Calculated properties

| Compound | Functional | Remark | Result |
|---|---|---|---|
| gas-phase reaction GeH2(AsH3) → GeH2 + AsH3 | a collision-limit estimate on ωB97M-V//PBE0-D3(BJ) | not checked against measurements | log10 of the upper limit to the high-pressure-limit rate constant (s⁻¹) at 200 °C 9.7; log10 of the upper limit to the high-pressure-limit rate constant (s⁻¹) at 300 °C 10.8; log10 of the upper limit to the high-pressure-limit rate constant (s⁻¹) at 400 °C 11.6 |
| TiI4 + CH3OH → Ti(CH3O)I3 + HI (gas-phase protonolysis) | transition-state theory with Eckart tunneling on r²SCAN-D4//ωB97X-D3(BJ) | the same calculation in ωB97M-V missed its lab check on rates | decadic logarithm of the reaction rate constant in cm³ per molecule per second at 100 °C in the high-pressure limit -15.0; decadic logarithm of the reaction rate constant in cm³ per molecule per second at 200 °C in the high-pressure limit -14.6; decadic logarithm of the reaction rate constant in cm³ per molecule per second at 300 °C in the high-pressure limit -14.3; decadic logarithm of the reaction rate constant in cm³ per molecule per second at 400 °C in the high-pressure limit -14.0 |